Simulation summary

## HgAsO₃ (#162)
HSE06 hybrid DFT results
calculated band gap: 2.58 eV

## BaIr2Se4 (P2/m)
r²SCAN+rVV10 results
volume: 25.0 Å³/atom

## MnPdF₄ (#119)
r²SCAN+U results
volume: 14.9 Å³/atom

## FeSO₄ (#62)
r²SCAN+U+rVV10 results
largest atomic moment: 3.44 μB
magnetisation: 0.00 T
lead of parallel spins over the best other order: -4 meV per magnetic atom
measured: FeSO4 (CrVO4 type, Cmcm): ordered moment 4.1 μB (for Fe)

## Ta₃VC₄ (#221)
r2SCAN meta-GGA results
energy of formation: -0.65 eV/atom

## Hg₃Ga₂Br₈ (#2)
r²SCAN+rVV10 results
volume: 30.6 Å³/atom

## Be₂NbN₃ (#169)
r2SCAN meta-GGA results
calculated least direct gap: 1.82 eV

## K₂RhTl (#225)
r2SCAN meta-GGA results
density: 5.30 g/cm³
cohesive energy: 1.74 eV/atom
states at Fermi level: 0.431 per eV per atom

## K₂PtBi₂ (#63)
r²SCAN+rVV10 results
density: 6.94 g/cm³
energy above competing phases: 2 meV/atom
cohesive energy: 3.03 eV/atom

## Ta₃VO₆ (#148)
DFT (PBE) results
volume: 13.0 Å³/atom

## antifluorite Mg₂C
r2SCAN meta-GGA results
density: 2.53 g/cm³
energy above competing phases: 161 meV/atom
cohesive energy: 3.52 eV/atom
measured: density 2.503 g/cm³ (cubic)

## Li₅Sn (#216)
r2SCAN meta-GGA results
largest atomic moment: 0.13 μB
magnetisation: 0.11 T
size of the spin polarisation at Fermi level: 100 %
lead of parallel spins over the best other order: 75 meV per magnetic atom

## RbLu₂TaO₆ (#8)
r²SCAN+rVV10 results
density: 8.95 g/cm³
energy above competing phases: 40 meV/atom
cohesive energy: 6.91 eV/atom

## BaZnAsF (#129)
r2SCAN meta-GGA results
density: 5.75 g/cm³
energy above competing phases: -25 meV/atom
cohesive energy: 3.93 eV/atom

## Cs₂CdSnTe₄ (#121)
HSE06 hybrid DFT results
calculated band gap: 1.61 eV

## Li3CrH2O2 (I4/mmm)
PBE0 results
net moment: 0.00 μB/atom